ZnThN2 (R-3m, #166) was studied in DFT (r2SCAN), where its d_NN(Zn–N) equals 1.81 Å and its d_NN(Th–N) equals 2.46 Å. SrRhIr (Imma, #74) was studied in DFT (r2SCAN), where its optical dielectric constant (real part, 633 nm) equals -16 and its absorptive part ε_2 of the complex permittivity for 633 nm light equals 25. 121Sb Mössbauer spectroscopy of Nb5Ga2Sb (I4/mcm, #140) was studied in DFT (r2SCAN), where its isomeric shift of Sb referred to InSb equals 2.80 mm/s, its nuclear quadrupole coupling constant of antimony equals -3.32 mm/s, its electric field gradient (EFG) V_zz at antimony nuclei equals 7.58 ×10²¹ V/m² and its asymmetry parameter of the electric field gradient at Sb equals 0.00. Fr2NaSbBr6 (Fm-3m, #225) was studied in hybrid DFT (HSE06), where its computed smallest valence-to-conduction band separation at the same k-point equals 3.41 eV, its computed band gap with SOC equals 3.08 eV and its computed direct band gap with SOC equals 3.31 eV. Na3PrI6 (C2, #5) was studied in hybrid DFT (HSE06) (remark: 4f levels left out), where its computed band gap equals 4.0 eV. Within DFT (r2SCAN), La4NiIn12 (Im-3m, #229) is found to have an absorption cross section per unit volume of a small sphere in water from 400 to 700 nm of 17 μm²/μm³ and an absorption cross section per unit volume of a small sphere in water from 700 to 1350 nm of 3.6 μm²/μm³. Sn2SbSe3 (Immm, #71) was studied in r2SCAN+rVV10, where its 5s orbital population per Sn atom (occupied states) equals 1.9, its DOS-weighted average of E − E_F over occupied Sn 5s states equals -6.74 eV, its 5p orbital population per Sn atom (occupied states) equals 1.8, its 5s orbital population per Sb atom (occupied states) equals 1.9, its DOS-weighted average of E − E_F over occupied Sb 5s states equals -9.24 eV and its 5p orbital population per Sb atom (occupied states) equals 2.7. FeNi5Al2 (Pbam) was studied in DFT (r2SCAN), where its elastic stiffness constant C11 equals 354 GPa, its elastic stiffness constant C12 equals 75.3 GPa, its elastic stiffness constant C13 equals 157 GPa, its elastic stiffness constant C22 equals 342 GPa, its elastic stiffness constant C23 equals 167 GPa and its elastic stiffness constant C33 equals 255 GPa.